Calculated properties

A complex of substitutional zirconium on the hafnium site and substitutional nitrogen on the oxygen site in m-hafnium oxide (net charge +2, electron spin 1/2, host O site with 3 bonds to Hf averaging 2.08 Å, symmetry close to C1) was studied in r2SCAN on HSE06 geometries, where its total hafnium spin population equals 0.01 electrons, its total nitrogen spin population equals 0.76 electrons, its total oxygen spin population equals 0.23 electrons and its total zirconium spin population equals -0.01 electrons.
A complex of substitutional tantalum on the hafnium site and substitutional magnesium on the hafnium site in ordered Hf0.5Zr0.5O2 (Pc, No. 7) (polar orthorhombic phase, alternating Hf/Zr (001) layers, charge state 0, S = 1/2, approximately C1 symmetry) was studied in r2SCAN on HSE06 geometries, where its total hafnium spin population equals -0.01 electrons, its total magnesium spin population equals -0.01 electrons, its total oxygen spin population equals 1.03 electrons, its total tantalum spin population equals 0.00 electrons and its total zirconium spin population equals -0.02 electrons.